{"compound": "4H-silicon carbide", "space_group": "P63mc", "system": "Cd at the Si position (Cd_{Si}), 4H polytype, hexagonal (h) Si site, charge -2, no free-carrier scattering, averaged over directions", "method": "HSE06 (partly with r2SCAN force constants) + T-matrix and Boltzmann transport", "remark": "the same calculation in r2SCAN missed its lab check on dopants that give free carriers; the defect's scattering is probably a little low; from a small supercell, whose images affect the defect strongly", "lattice thermal conductivity at 300 K (1e17 defects/cm³) [W/(m K)]": 464, "lattice thermal conductivity at 300 K (1e18 defects/cm³) [W/(m K)]": 426, "lattice thermal conductivity at 300 K (1e19 defects/cm³) [W/(m K)]": 329, "lattice thermal conductivity at 300 K (1e20 defects/cm³) [W/(m K)]": 168}